First-principles data

formula	system	theory	remark	result
molecule of O2 occupying an interstice in an amorphous oxide of In and Zn in the atomic ratio 2:1	at a site beside a void where it rests at charge 0 as a triplet O2 molecule, with O bonded to Zn at 2.33 Å, and O bonded to Zn at 2.35 Å, Fermi level at the conduction band minimum, against O2 gas	DD-PBE0	a learned potential made the glass; not checked against measurements, and a related check on crystals missed; without dispersion; one site in one model	E_form, charge state 0 1.31 eV
the gas-phase dissociation HfCp(OMe)3⁺ → HfCp(OMe)2 + OCH3⁺ (rearranged)	-	ωB97M-V//ωB97X-D3(BJ)	not checked against measurements	energy change on dissociation at 0 K 3.95 eV